An I atom (in I3Ti; bonded to Ti, and to Zr of the surface) of reacted TiI4 (split into I3Ti (on O and Zr) and I (on Zr)) on bare monoclinic-phase ZrO₂ (1̄11) substrate (coverage 0.75 × 10¹⁴ cm⁻²) was studied in PBEsol ΔSCF on r2SCAN+rVV10 geometries (remark: not checked against measurements; other products may be lower), where its core-level I 3d5/2 binding-energy shift (relative to I bonded to Ti in gaseous titanium tetraiodide) equals -1.57 eV.

An I atom (bonded to 3 Rh of the surface) of reacted TiI4 (split into I3Ti (on Rh) and I (on Rh)) on clean Rh(111) surface (coverage 1.01 × 10¹⁴ cm⁻²) was studied in r2SCAN ΔSCF on r2SCAN+rVV10 geometries (remark: not checked against measurements; other products may be lower), where its core-level I 3d5/2 binding-energy shift (relative to I bonded to Ti in gaseous titanium tetraiodide, after adding the adsorbate-free surface's work function) equals -1.32 eV, its initial-state part of the I 3d5/2 shift (relative to I bonded to Ti in gaseous titanium tetraiodide, after adding the adsorbate-free surface's work function) equals 1.26 eV and its final-state (screening) part of the I 3d5/2 shift (relative to I bonded to Ti in gaseous titanium tetraiodide, after adding the adsorbate-free surface's work function) equals -2.58 eV.

Within PBEsol ΔSCF on r2SCAN+rVV10 geometries, an I atom (bonded to Zn of the surface; accepting an H bond from O; one of 2 alike) of reacted SiH2I2 (split into SiH2 (on O) and 2 × I (on Zn)) on hydroxylated wz-ZnO(0001) (5.6 μ-OH nm⁻²) (coverage 0.92 × 10¹⁴ cm⁻²) (remark: not checked against measurements; the slab has an unscreened polarization field; other products may be lower) is found to have an I 3d5/2 binding energy minus that of I bonded to Si in gaseous SiH₂I₂ of -4.02 eV.